DFT results

* Mo2FeNi [P4/mmm]: r2SCAN meta-GGA Im ε_inter at ħω = 3 eV 24, Im ε_inter at ħω = 5 eV 11
* Rh2CuGa [P4/mmm]: r2SCAN meta-GGA compression modulus 215 GPa
* NbMoRu [P4/nmm]: r2SCAN meta-GGA NN Nb–Ru separation 2.62 Å, distance between nearest molybdenum atoms 2.68 Å
* RbMnBr2F [P4/mmm]: r2SCAN+U+rVV10 average Bader charge of Rb 0.84 e, average Bader charge of Mn 1.50 e, average Bader charge of Br -0.76 e, average Bader charge of F -0.83 e
* TiTaMn [Imma]: r2SCAN meta-GGA magnitude of e²qQ/h at the Ta site 389 MHz, highest zero-field quadrupole resonance frequency of the Ta nuclei 74.9 MHz, electric field gradient V_zz at Mn -2.68 ×10²¹ V/m², electric field gradient asymmetry η at the manganese nucleus 0.91, magnitude of e²qQ/h at the Mn site 21.4 MHz, highest zero-field quadrupole resonance frequency of the Mn nuclei 5.73 MHz
* FrRb2Br3 [P-3m1]: HSE06 hybrid DFT calculated band gap 5.28 eV
* Tl2U3HfO12 [R-3m]: r2SCAN meta-GGA NN U–O separation 2.00 Å, NN Hf–O separation 2.08 Å, NN Tl–O separation 2.98 Å
* ordered Ge0.5Si0.5 [C2/m]: r2SCAN meta-GGA energy offset between the first and second valence bands 0.00 eV